At the r2SCAN meta-GGA level, Y$_{6}$GeSe$_{2}$S$_{3}$ (space group C2/m) shows an ε″ (interband, 3 eV) of 5.5 and an ε″ (interband, 5 eV) of 4.8. According to r2SCAN meta-GGA, Zr4InGe (space group P4/mcc) has an absolute value of the nuclear quadrupole coupling constant of indium of 166 MHz, a frequency of the uppermost In NQR line of 27.7 MHz, an EFG V$_{zz}$ (Ge) of 13.5 ×10²¹ V/m², an EFG asymmetry (Ge) of 0.00, an absolute value of the nuclear quadrupole coupling constant of germanium of 63.9 MHz and a frequency of the uppermost Ge NQR line of 10.6 MHz. At the r²SCAN+rVV10 level, C$_{6}$H$_{8}$O$_{4}$Zn (space group P2/c) shows a B/G ratio of 3.09, a longitudinal wave speed c$_{L}$ of 3.97 km s⁻¹, a transverse sound velocity of 1.89 km s⁻¹, an average sound speed v$_{avg}$ of 2.13 km s⁻¹, a Debye temp. of 304 K and a κ$_{L}$,min of 0.99 W m⁻¹ K⁻¹. According to r2SCAN meta-GGA, CsRb2TiF7 (space group P4/mbm) has a per-atom electron population of the occupied F(2p) states of 5.6 and a mean energy of the filled fluorine 2p states measured from the valence band edge of -2.98 eV. At the r²SCAN+rVV10 level, K$_{6}$TcAs$_{4}$ (space group P6$_{3}$mc) shows a site-resolved magnetic moment (Tc) of 0.61 Bohr magnetons. At the r²SCAN+rVV10 level, Rb2MnU2Se6 (space group C2/m) shows a magnetic moment per atom of 0.82 Bohr magnetons per atom. At the r2SCAN meta-GGA level, Mn$_{2}$FeGeN (space group P4/mmm) shows a magnetization of 0.51 T and an electron spin polarisation at ε$_{F}$ of -6 %. According to r2SCAN meta-GGA, Nb3NiC (space group Cmcm) has a real part of the dielectric function at 633 nm of -3.0 and an optical dielectric constant (imaginary part, 633 nm) of 24. At the r²SCAN+rVV10 level, BaCaPtAl (space group R3m) shows an ε″ (interband, 3 eV) of 2.8 and an ε″ (interband, 5 eV) of 3.6. According to r²SCAN+rVV10, AgNpI6 (space group C2/m) has a ΔE$_{f}$ of -0.73 eV atom⁻¹. According to r²SCAN+U, Mn$_{4}$OF$_{6}$ (space group P4$_{2}$/nmc) has an EFG V$_{zz}$ (Mn) of -6.56 ×10²¹ V/m², an EFG asymmetry (Mn) of 0.14, an absolute value of the nuclear quadrupole coupling constant of manganese of 52.3 MHz, a frequency of the uppermost Mn NQR line of 15.6 MHz, an EFG V$_{zz}$ (O) of -0.72 ×10²¹ V/m² and an EFG asymmetry (O) of 0.00. According to r²SCAN + spin-orbit coupling, CaFe(NO)(CN)$_{5}$·4H$_{2}$O (space group P$\bar{1}$) has a VB spin splitting of 0.00 meV, a valence-band spin-splitting coefficient α of 0.00 eV Å, a conduction-electron spin splitting of 0.00 meV and a spin-splitting parameter α of the conduction band of 0.00 eV Å. According to r2SCAN meta-GGA, YCo$_{9}$Ge$_{4}$ (space group I4/mcm) has a volume of 12.9 Å³/atom. At the r²SCAN+rVV10 level, K$_{6}$CoSe$_{4}$ (space group P6$_{3}$mc) shows a minimum cobalt–selenium bond distance d$_{min}$ of 2.48 angstrom and a minimum potassium–selenium bond distance d$_{min}$ of 3.22 angstrom. At the r2SCAN meta-GGA level, La$_{2}$MgPd$_{3}$P$_{4}$ (space group P$\bar{4}$m2) shows a ħω_p of 2.83 eV, a √⟨v_F²⟩ of 4.24 ×10⁵ m/s, a figure of merit ρ$_{0λ}$ of 28.9 ×10⁻¹⁶ Ω m², a lowest free-carrier plasma energy of 2.22 eV, a max. plasma freq. of 3.09 eV and a ρλ product along the best axis of 25.0 ×10⁻¹⁶ Ω m². At the r2SCAN meta-GGA level, ZrIrSn (space group F$\bar{4}$3m) shows an electronic DOS at the Fermi energy of 1.59 per eV per atom. According to r2SCAN meta-GGA, Ta$_{4}$NbGe$_{3}$ (space group I4/mcm) has a volume of 16.5 Å³/atom. According to r²SCAN shifted to the HSE06 gap + spin-orbit coupling, Rb$_{2}$LiIrH$_{6}$ (space group P$\bar{3}$m1) has a n$_{o}$(589 nm) of 1.77 and a refractive index along the c axis at 589 nm of 1.81. At the r²SCAN+rVV10 level, Sr$_{2}$ZnSbAs (space group P2$_{1}$/m) shows a minimum zinc–arsenic bond distance d$_{min}$ of 2.34 angstrom, a minimum zinc–antimony bond distance d$_{min}$ of 2.67 angstrom and a minimum strontium–arsenic bond distance d$_{min}$ of 2.99 angstrom. At the r2SCAN meta-GGA level, PtZnGa (space group P4$_{2}$/mmc) shows an EFG V$_{zz}$ (Zn) of 0.47 ×10²¹ V/m², an EFG asymmetry (Zn) of 0.00, an absolute value of the nuclear quadrupole coupling constant of zinc of 1.39 MHz, a frequency of the uppermost Zn NQR line of 0.417 MHz, an EFG V$_{zz}$ (Ga) of 0.72 ×10²¹ V/m² and an EFG asymmetry (Ga) of 0.00. According to r²SCAN+rVV10, ZrTeS (space group C2/m) has a volume of 27.4 Å³/atom. According to r2SCAN meta-GGA, Mo$_{4}$Cr$_{2}$Zn$_{3}$C$_{3}$ (space group C2/c) has a minimum chromium–carbon bond distance d$_{min}$ of 2.01 angstrom, a minimum molybdenum–carbon bond distance d$_{min}$ of 2.08 angstrom and a minimum chromium–zinc bond distance d$_{min}$ of 2.69 angstrom. At the r2SCAN meta-GGA level, Ni$_{8}$In$_{2}$As (space group P4/mmm) shows a minimum nickel–arsenic bond distance d$_{min}$ of 2.31 angstrom, a NN Ni–Ni separation of 2.58 angstrom and a minimum nickel–indium bond distance d$_{min}$ of 2.62 angstrom. According to r2SCAN meta-GGA, LiBa$_{2}$Al(CN$_{2}$)$_{4}$ (space group P2$_{1}$2$_{1}$2$_{1}$) has a pressure coefficient of the band gap dE_g/dP of 52.1 meV/GPa, a calculated dE_g/d ln V of -2.31 eV, a calculated V(∂E$_{g}$^dir/∂V) of -2.57 eV and a bulk modulus of 44.4 GPa.